Calculated properties

[vdW-DF3-opt2] monoclinic AsSe₂ (C2, No. 5): magnetic moment = 0.0 μB/atom
[r2SCAN] cubic Pd₇In (Fm3̄m, No. 225): magnetic moment = 0.0 μB/atom
[r2SCAN] Cr3GeC (Cmcm): magnetic moment = 0.0 μB/atom
[r²SCAN+rVV10] monoclinic Zn₃TeS₂ (Cc, No. 9): magnetic moment = 0.0 μB/atom
[r2SCAN] monoclinic Ti₃Te₄ (C2/m, No. 12): magnetic moment = 0.1 μB/atom
[r2SCAN] orthorhombic Sc₂Hf₄SnSb (Amm2, No. 38) (remark: the magnetic order is undecided): magnetic moment = 0.1 μB/atom
[r2SCAN] orthorhombic Hf₃CBi (Cmcm, No. 63): magnetic moment = 0.0 μB/atom
[HSE06] Nd2SiS5 (P21/c) (remark: 4f moments left out): magnetic moment = 0.0 μB/atom
[r²SCAN+rVV10] orthorhombic Sn₄TeS₃ (Pmn2₁, No. 31): magnetic moment = 0.0 μB/atom
[HSE06] GaAlO3 (R32): magnetic moment = 0.0 μB/atom
[HSE06] orthorhombic CaCd₇O₈ (Fmm2, No. 42): magnetic moment = 0.0 μB/atom
[r2SCAN] orthorhombic NbCoAs (Pnma, No. 62): magnetic moment = 0.3 μB/atom
[r²SCAN+rVV10] orthorhombic Y₂CuGe₃ (Fmmm, No. 69): magnetic moment = 0.0 μB/atom
[r²SCAN+rVV10] tetragonal In₂BiTe (I4₁/amd, No. 141): magnetic moment = 0.0 μB/atom
[r²SCAN+U] triclinic BaLu₇W₈O₃₂ (P1, No. 1) (remark: the magnetic order is undecided): magnetic moment = 0.1 μB/atom
[r2SCAN] tetragonal Nb₃Cu₂ (I4/mmm, No. 139): magnetic moment = 0.0 μB/atom
[r2SCAN] orthorhombic ThScGe₄ (Amm2, No. 38): magnetic moment = 0.0 μB/atom
[HSE06] CaBiS2I (C2/m): magnetic moment = 0.0 μB/atom
[r²SCAN+rVV10] tetragonal LiAlGeSe₄ (I4̄, No. 82): magnetic moment = 0.0 μB/atom
[r2SCAN] hexagonal La₂Ni₃Ge (P6̄m2, No. 187) (remark: the magnetic order is undecided): magnetic moment = 0.1 μB/atom
[r2SCAN] rhombohedral Hf₈C₄N (R3̄m, No. 166): magnetic moment = 0.0 μB/atom
[r2SCAN] NdB3O6 (C2/c) (remark: 4f moments left out): magnetic moment = 0.0 μB/atom
[r2SCAN] Mn3SiC (Cmcm): magnetic moment = 1.5 μB/atom
[r²SCAN+rVV10] HfCd7Sn8Sb8As8 (P1): magnetic moment = 0.0 μB/atom
[r²SCAN+rVV10] rhombohedral HgInPTe (R3m, No. 160): magnetic moment = 0.0 μB/atom
[rev-vdW-DF2] monoclinic TlAsO₂ (Cc, No. 9): magnetic moment = 0.0 μB/atom
[r²SCAN+rVV10] TiSn23Ge8Te32 (Cm) (remark: the magnetic order is undecided): magnetic moment = 0.0 μB/atom
[r2SCAN] tetragonal Co₅SiB₂ (I4/mcm, No. 140) (remark: the magnetic order is undecided): magnetic moment = 0.7 μB/atom
[r²SCAN+rVV10] InSbSi2Te6 (R3): magnetic moment = 0.0 μB/atom
[r²SCAN+U+rVV10] orthorhombic BiGaO₃ (Pnma, No. 62): magnetic moment = 0.0 μB/atom
[r2SCAN] rhombohedral CuNbO₃ (R3̄, No. 148): magnetic moment = 0.0 μB/atom
[r2SCAN] monoclinic copper germanium sulfide: magnetic moment = 0.0 μB/atom